compound	symmetry	system	method	remark	result
Si$_{2}$GeSn	Fmm2	(010) facet, film thickness: 14.5 Å, termination: H	DFT (PBEsol)	-	calculated band gap 0.27 eV
Pd8ON15	P1	far pair	r2SCAN meta-GGA	doubtful	interaction energy of the pair (negative for attraction) -0.061 eV